{"formula": "clean (100) surface of TiN", "case": "one impact of a neutral 15 eV Ar atom, normal incidence, aimed 0.1 Å from the center of the widest gap in the top layer, impact parameters 1.40 and 1.58 Å to two top-layer N atoms, slab temperature 0 K, depth measured from the topmost host atom (negative above it)", "xc": "r2SCAN molecular dynamics", "remark": "one trajectory, not a mean", "kinetic energy of the projectile (at 66.1 fs) [eV]": 1.27, "kinetic energy of the projectile (at 85.8 fs) [eV]": 3.11, "kinetic energy of the projectile (at 102.6 fs) [eV]": 3.95, "kinetic energy of the projectile (at 116.6 fs) [eV]": 4.10, "kinetic energy of the projectile (at 130.7 fs) [eV]": 4.12, "kinetic energy of the projectile (at 144.7 fs) [eV]": 4.11}
{"formula": "clean m-HfO2(-111)", "case": "one impact of a neutral 25 eV Ar atom, incidence angle 30° to the normal, impact parameters 0.55 Å (Hf, 1.2 Å below the top) and 1.68 Å (O, 0.6 Å below the top), 0 K, depth zero at the highest host atom, positive inward, negative outward", "xc": "r2SCAN molecular dynamics", "remark": "one trajectory, not a mean", "kinetic energy of the projectile (at 1.2 fs) [eV]": 25.04, "kinetic energy of the projectile (at 7.1 fs) [eV]": 25.04, "kinetic energy of the projectile (at 13 fs) [eV]": 24.94, "kinetic energy of the projectile (at 18.9 fs) [eV]": 24.06, "kinetic energy of the projectile (at 24.9 fs) [eV]": 17.52, "kinetic energy of the projectile (at 30.2 fs) [eV]": 3.42}
{"formula": "surface obtained by adding 8.5 F atoms per nm² to pristine Si(100) with tilted dimers in p(2×2) order", "case": "one impact of a neutral 25 eV Ar atom, normal impact, in-plane distance from the aim point 0.78 Å for F (height 1.4 Å) and 0.24 Å for Si (depth 0.1 Å), sample at 0 K, depths referenced to the topmost host atom, negative outward", "xc": "r2SCAN molecular dynamics", "remark": "one trajectory, not a mean", "kinetic energy of the projectile (at 1.2 fs) [eV]": 25.01, "kinetic energy of the projectile (at 7.1 fs) [eV]": 24.87, "kinetic energy of the projectile (at 13 fs) [eV]": 23.33, "kinetic energy of the projectile (at 20.4 fs) [eV]": 14.25, "kinetic energy of the projectile (at 29.6 fs) [eV]": 8.65, "kinetic energy of the projectile (at 41.1 fs) [eV]": 4.73}
{"formula": "β-Si3N4(0001) with OH and NH coverages of 6.0 and 6.0 nm⁻²", "case": "one impact of a neutral 25 eV Ar atom, impact along the surface normal, b = 1.51 Å relative to H 1.1 Å above the top and b = 0.44 Å relative to H 0.5 Å above the top, slab at 0 K, depths from the host's highest atom, sign negative above it", "xc": "r2SCAN molecular dynamics", "remark": "one trajectory, not a mean", "kinetic energy of the projectile (at 39.9 fs) [eV]": 3.12, "kinetic energy of the projectile (at 59.6 fs) [eV]": 1.01, "kinetic energy of the projectile (at 94 fs) [eV]": 3.51, "kinetic energy of the projectile (at 122.6 fs) [eV]": 4.23, "kinetic energy of the projectile (at 149.9 fs) [eV]": 4.58, "kinetic energy of the projectile (at 177.1 fs) [eV]": 4.62}